DFT results

RPBE//rev-vdW-DF2 run on elementary step (CH3)3CNH2* → CH3C(CH2)(CH3)NH2* + H* on CO-covered Rh(111) with 7.9 preadsorbed CO per nm², in-plane cell area 1.01 nm² (remark: the reactant is unbound in this method, so this means little) finished: activation barrier from the adsorbed reactant = 0.94 eV